{"compound": "Cd₅Se₄Te", "space_group": "R3m", "method": "r²SCAN-L", "ΔEf [eV/atom]": -0.66}
{"compound": "W-Ru compound WRu₃", "space_group": "Pmmn", "method": "PBEsol", "lowest optical phonon frequency at Γ (imaginary shown as negative) [cm^-1]": 113.9, "total EPC strength λ": 0.656, "mean free path le of conduction electrons at 300 K [nm]": 3.507}
{"compound": "Li-Y-Au-Tl compound LiYAuTl", "space_group": "F-43m", "method": "M06-SX", "remark": "doubtful: the gap is so narrow that the bands may be crossed or inverted", "theoretical min. direct gap [eV]": 1.240}
{"compound": "Ti-Nb-V-W compound TiNbVW", "space_group": "F-43m", "method": "r2SCAN", "remark": "without LO-TO splitting", "maximum zone-center phonon frequency (no LO-TO splitting) [cm^-1]": 237}
{"compound": "Hg₄MgSe₄Te", "space_group": "I-4m2", "system": "(001) in-plane biaxial strain of +3.6%", "method": "PET-OMat-S (machine-learned potential)", "V/N [Å³/atom]": 31.6}
{"compound": "Zr2TiSnS6Se2", "space_group": "Cm", "method": "r2SCAN", "remark": "doubtful: it includes the strain energy of another functional's geometry", "ΔEf [eV/atom]": -1.34}
{"compound": "M-type TaYO₄", "method": "r2SCAN", "lowest optical phonon frequency at Γ (imaginary shown as negative) [cm^-1]": 114.7}
{"compound": "strontium copper germanide (SrCuGe)", "space_group": "I4₁md", "method": "HSE06", "remark": "without LO-TO splitting", "maximum zone-center phonon frequency (no LO-TO splitting) [cm^-1]": 194}
{"compound": "CrGe4", "space_group": "Im-3m", "method": "r2SCAN", "lowest optical phonon frequency at Γ (imaginary shown as negative) [cm^-1]": -63.65}
{"compound": "Ti2SnS5Se", "space_group": "P3m1", "method": "LDA", "ΔEf [eV/atom]": -1.10}
{"compound": "Nb-Mo-Al compound Nb₃Mo₃Al₂", "space_group": "R32", "system": "at the lattice parameters of W₃Mo₃Al₂", "method": "mBEEF", "density of electronic states g(E) within roughly 0.2 eV on either side of the Fermi level [states/eV per atom]": 0.828}
{"compound": "mercury aluminum lead bromide (HgAl₂PbBr₄)", "space_group": "C2/m", "method": "PET-OMat-S (machine-learned potential)", "ΔEf [eV/atom]": -0.58}
{"compound": "Pt2Ag3", "space_group": "R-3m", "method": "AM05", "density of electronic states g(E) within roughly 0.2 eV on either side of the Fermi level [states/eV per atom]": 0.385}
{"compound": "CrAsSiO", "space_group": "P4/nmm", "method": "AM05", "maximum local spin moment [Bohr magnetons]": 3.326}
{"compound": "tin carbide (SnC)", "space_group": "P4₂/mnm", "method": "rSCAN", "V/N [Å³/atom]": 16.8}
{"compound": "sodium cadmium phosphide (NaCdP)", "space_group": "P6₃/mmc", "method": "r²SCAN+rVV10+SOC", "reciprocal of the direction-averaged inverse hole effective mass [m0]": 0.159}
{"compound": "MgBi4O8", "space_group": "P-1", "system": "+2% biaxial strain in the (001) plane", "method": "LDA", "V/N [Å³/atom]": 15.1}
{"compound": "V-Ir-Ni compound VIrNi", "space_group": "P6₃/mmc", "method": "PBEsol", "elastic tensor component C33 [GPa]": 588.3, "elastic tensor component C44 [GPa]": 85.77, "Poisson's ratio (Hill)": 0.317, "longitudinal acoustic velocity (polycrystalline average) [km s⁻¹]": 5.749, "aggregate shear-wave velocity VS [km s⁻¹]": 2.974, "Debye temperature from elastic wave velocities [K]": 428.6}
{"compound": "cesium bismuth indium bromide (CsBiIn₂Br₆)", "space_group": "R3", "method": "WC", "ΔEf [eV/atom]": -1.13}
{"compound": "calcium gold zinc silicide (CaAuZn₂Si)", "space_group": "I4mm", "method": "PBEsol", "ΔEf [eV/atom]": -0.47}
{"compound": "Ru-Al compound RuAl₄", "space_group": "P-6m2", "method": "PBEsol", "room-temperature resistivity [μΩ·cm]": 7.9}
{"compound": "Lu-Ag-Ga compound Lu₃AgGa₂", "space_group": "P4/mmm", "method": "PBEsol", "ΔEf [eV/atom]": -0.49}
{"compound": "magnesium zinc cadmium oxide (Mg₂Zn₂CdO₅)", "space_group": "Cm", "method": "r2SCAN", "mean electronic dielectric constant ε∞": 3.872, "mean long-wavelength refractive index": 1.968}
{"compound": "GeF4", "space_group": "I-43m", "system": "at 3 GPa", "method": "rVV10", "lowest optical phonon frequency at Γ (imaginary shown as negative) [cm^-1]": 152.3}